Simulation summary

crystal  symmetry  case  method  remark  result
Cs2NbRbSe3Te  Cm  -  MACE-MPA-0 (machine-learned potential)  -  E_form -1.06 eV/atom
ordered Mg0.5Cd0.25Zn0.25S  Cm  -  GGA-PBEsol  -  total (electronic + ionic) dielectric constant 8.0
ordered Zn0.5Hg0.5TiO3  R3  +1.2% uniaxial strain along [0001]  PET-OMAD-S (machine-learned potential)  -  strain energy 0.740 meV atom⁻¹; uniaxial stress σ (positive in tension) 1.788 GPa
Al2As2B2NP  P1  -  SCAN  doubtful: it includes the strain energy of another functional's geometry  mixing energy relative to B2Al2NP3 and B2Al2NAs3 in the C2 structure -8.264 meV atom⁻¹
CuGa2AsSeS  C2221  -  r²SCAN  -  conduction-band effective mass 0.07 m₀
Cd2MgO3SZn  Pm  +1.6% uniaxial strain along [010], other dimensions held  r²SCAN  -  strain energy 1.729 meV atom⁻¹; uniaxial stress σ (positive in tension) 2.174 GPa
BaCaAuSb (barium calcium gold antimonide)  F-43m  -  SCAN  -  average volume per atom 30.7 Å^3/atom
selenious anhydride (SeO2)  C2/c  -  BEEF-vdW  -  theoretical E_g (direct) 3.043 eV